Calculated properties

Formula  Symmetry  Case  Theory  Remark  Result
CsCaP  P4/nmm  +1% biaxial strain in the (001) plane  r2SCAN  -  lowest zone-centre optic mode frequency (negative when imaginary) 48.30 1/cm; average electronic part of the relative permittivity 5.260; direction-averaged n(0) 2.293; optical anisotropy Δn (n_e − n_o) -0.059
ordered Ta₀.₅Nb₀.₅Pt₂Al₃  I4/mmm  -  HISS  -  calculated bandgap 0.00 eV
CuCs₅O₂Te  P4/mmm  -  LDA  doubtful  hole conductivity effective mass (directional harmonic mean) 2.189 m_e
AlIn₂Sc  I4̄m2  -  HSE06  -  V/N 21.3 Å^3/atom
KCP  Cc  -  PBEsol  -  formation energy per atom 0.65 eV/atom
AlMo₄MgC₂  P6̄m2  -  PBEsol  without LO-TO splitting  highest Γ-point phonon frequency 652 1/cm
SrCa2Al  P4mm  -  HSE06  without LO-TO splitting  highest Γ-point phonon frequency 204 1/cm
ordered Hg₀.₇₅Zn₀.₂₅Se₀.₂₅S₀.₅Te₀.₂₅  Cm  -  Stillinger-Weber (force field)  -  Voigt–Reuss–Hill shear modulus 22.28 GPa; polycrystalline Young's modulus (Hill) 59.65 GPa; max. Γ phonon freq. (computed cell) 395.3 1/cm; energy of mixing ΔE_mix (reference states: Hg₃ZnS₃Te and Hg₃ZnSe₃Te, both in space group R3m) 1.456 meV/atom; Poisson's ratio (Voigt–Reuss–Hill average) 0.338; longitudinal sound speed in the polycrystalline material 3.523 km s⁻¹
ordered ZnS₀.₅Se₀.₅  I4̄2d  under biaxial strain of +1% in the (110) plane  HSE06  -  unit-cell edge length a 5.572 Å; unit cell dimension c 11.22 Å; mass per unit volume 4.609 g cm⁻³; average nearest-neighbour interatomic distance 2.390 Å; min. Zn–1NN distance 2.365 Å; largest Zn–ligand distance in the first coordination shell 2.477 Å
Sn3S5Se  P31m  +0.75% biaxial strain in the (0001) plane  PET-OMAD-S+D3(BJ) (machine-learned potential)  -  lowest zone-centre optic mode frequency (negative when imaginary) 62.59 1/cm
Li₃PS₄  P4̄3m  -  HSE06  -  calculated lowest direct bandgap 4.392 eV
Pt₂NbSe₄Te₂  C2/m  -  PBEsol+DMFT  -  largest long-lived d-shell local moment in the paramagnetic state 0.744 Bohr magnetons; maximum instantaneous local moment of a d shell 1.811 Bohr magnetons; quasiparticle mass enhancement 1.438